Formula, Space group, Case, Method, Result
BaCa₃Pd, Pm-3m, "neutral palladium vacancy, 40-atom supercell", DFT-PBEsol, electronic DOS in a window of about ±0.4 eV centered on the Fermi energy 0.927 states/eV per atom
Li₃Tl, Fm-3m, "cadmium dopant on a thallium site, site fraction 1/8", DFT-PBEsol, electronic DOS in a window of about ±0.4 eV centered on the Fermi energy 0.381 states/eV per atom
Zr3SSe4Te, P3m1, "I substituting for S, 1 in 4", HSE06+D3(BJ), electronic DOS in a window of about ±0.4 eV centered on the Fermi energy 0.193 states/eV per atom
AgBi₂Pd₉, P4/mmm, -, DFT-PBEsol, electronic DOS in a window of about ±0.4 eV centered on the Fermi energy 0.649 states/eV per atom
Ca₄N₈TaZr₃, R-3m, "phosphorus dopant on a nitrogen site (next to 3 Ca and 3 Zr), site fraction 1/16", DFT-PBEsol, electronic DOS in a window of about ±0.4 eV centered on the Fermi energy 0.137 states/eV per atom
CaSi₃, I4/mmm, "scandium dopant on a calcium site (17-fold site), site fraction 1/16", DFT-r2SCAN, electronic DOS in a window of about ±0.4 eV centered on the Fermi energy 0.319 states/eV per atom
rutile iridium oxide, -, "selenium dopant on an iridium site, Se doping level: 6.25%", HISS, electronic DOS in a window of about ±0.4 eV centered on the Fermi energy 0.202 states/eV per atom
C₄NO₃Ti₈, R-3m, "silicon dopant on a carbon site (site 1 of 2), Si doping level: 25%", DFT-r2SCAN, electronic DOS in a window of about ±0.4 eV centered on the Fermi energy 0.402 states/eV per atom
ScCu5Ga6Si, P1, middle pair, DFT-HSE06, electronic DOS in a window of about ±0.4 eV centered on the Fermi energy 0.212 states/eV per atom
Ag₉GaZn₂, P4/mmm, "cadmium dopant on a zinc site, site fraction 1/4", DFT-HSE06, electronic DOS in a window of about ±0.4 eV centered on the Fermi energy 0.251 states/eV per atom
AuHf₄S₈, I-4m2, -, OFR2, electronic DOS in a window of about ±0.4 eV centered on the Fermi energy 0.315 states/eV per atom
Ir2Cu3Al5, C2/m, "Ag substituting for Cu (10-fold site), 1 in 12", DFT (LDA), electronic DOS in a window of about ±0.4 eV centered on the Fermi energy 0.317 states/eV per atom
Au₂Nb₃, I4/mmm, "ruthenium dopant on a gold site, site fraction 1/10", DFT-HSE06, electronic DOS in a window of about ±0.4 eV centered on the Fermi energy 0.513 states/eV per atom
ReSe₇TeW₃, Pm, "phosphorus dopant on a selenium site (site 1 of 7), P doping level: 7.14%", r²SCAN+D3(BJ), electronic DOS in a window of about ±0.4 eV centered on the Fermi energy 0.185 states/eV per atom
Co₃Ga₂Mn, P-3m1, "neutral cobalt antisite on the gallium site (site 1 of 3), 36-atom supercell", r²SCAN+rVV10, electronic DOS in a window of about ±0.4 eV centered on the Fermi energy 0.586 states/eV per atom; spin polarization near the Fermi level 7.68 %; total magnetic moment per cell 35.57 μB; maximum spin magnetic moment on a single atom 3.218 μB
ZnPbTi4N2, P-6m2, "O substituting for N, 25% O", DFT (LDA), electronic DOS in a window of about ±0.4 eV centered on the Fermi energy 0.591 states/eV per atom
Ba5As2, C2/c, "Sr substituting for Ba (4-fold site), 10% Sr", DFT (LDA), electronic DOS in a window of about ±0.4 eV centered on the Fermi energy 1.009 states/eV per atom
MoNb₃Ta, P-1, "vanadium dopant on a tantalum site, site fraction 1/6", optB88-vdW, electronic DOS in a window of about ±0.4 eV centered on the Fermi energy 1.128 states/eV per atom
Hf₃Mg₃Zr, P6₃/m, "neutral hafnium vacancy, 28-atom supercell", DFT-PBEsol, electronic DOS in a window of about ±0.4 eV centered on the Fermi energy 0.886 states/eV per atom
GeSi₇TaTi₇, Pm, -, DFT-r2SCAN, electronic DOS in a window of about ±0.4 eV centered on the Fermi energy 0.533 states/eV per atom
MoNTa, P4/nmm, "indium dopant on a molybdenum site, site fraction 1/8", DFT-r2SCAN, electronic DOS in a window of about ±0.4 eV centered on the Fermi energy 0.314 states/eV per atom
Ge₃I₅La₆, P-1, "chlorine dopant on an iodine site (site 2 of 3), site fraction 1/10", DFT-PBEsol, electronic DOS in a window of about ±0.4 eV centered on the Fermi energy 0.271 states/eV per atom
ordered ZrIrCuAl₀.₂₅Ga₀.₇₅, P-43m, -, DFT-r2SCAN, electronic DOS in a window of about ±0.4 eV centered on the Fermi energy 0.588 states/eV per atom; mixing enthalpy with respect to F-43m ZrIrCuAl and F-43m ZrIrCuGa -0.966 meV/atom
La₂NTe, Cccm, "bromine dopant on a tellurium site, site fraction 1/8", DFT-r2SCAN, electronic DOS in a window of about ±0.4 eV centered on the Fermi energy 0.517 states/eV per atom
As₃GePd₄Sr₂, P-4m2, -, AM05, electronic DOS in a window of about ±0.4 eV centered on the Fermi energy 0.517 states/eV per atom
AgAl₄Cu, P3m1, -, DFT-HSE06, electronic DOS in a window of about ±0.4 eV centered on the Fermi energy 0.268 states/eV per atom
MnAgIn2Se4, I-42m, "P substituting for Se, 1 in 16", DFT-r2SCAN, electronic DOS in a window of about ±0.4 eV centered on the Fermi energy 0.256 states/eV per atom; spin polarization near the Fermi level -31.42 %; total magnetic moment per cell 18.82 μB; maximum spin magnetic moment on a single atom 4.391 μB
C₃Hf₂Ti, P-3m1, "phosphorus dopant on a carbon site (site 3 of 4), site fraction 1/24", MS-PBEl, electronic DOS in a window of about ±0.4 eV centered on the Fermi energy 0.147 states/eV per atom
Ga₃Rh₂Ru, P4/mmm, "neutral gallium vacancy (14-fold site), 24-atom supercell", DFT-HSE06, electronic DOS in a window of about ±0.4 eV centered on the Fermi energy 0.326 states/eV per atom
Zr3S2Te4, R3, -, DFT-r2SCAN, electronic DOS in a window of about ±0.4 eV centered on the Fermi energy 0.198 states/eV per atom
V2W, I4/mmm, "neutral V vacancy, 27-atom cell", DFT (LDA), electronic DOS in a window of about ±0.4 eV centered on the Fermi energy 1.237 states/eV per atom
N₆RuTi₃Zr₂, C2/m, -, DFT-PBEsol, electronic DOS in a window of about ±0.4 eV centered on the Fermi energy 0.593 states/eV per atom